First-principles data

formula, symmetry, case, theory, change in the relaxation volume on pairing [Å³], largest displacement of a host atom [Å], Bader charge of Ti [e], shortest Ti-Mo distance [Å], displacement of Ti off the lattice site [Å], Bader charge of F [e]
Mo, Im-3m, "Ti-F pair (Ti on Mo's site and F off-centre on a vacant Mo site), 108-site supercell, 3.38 Å apart, on lattice sites 2.73 Å apart, sharing no host neighbours, F beside 5 Mo", r²SCAN, 0.5, 0.08, 1.20, 2.73, 0.06, -0.80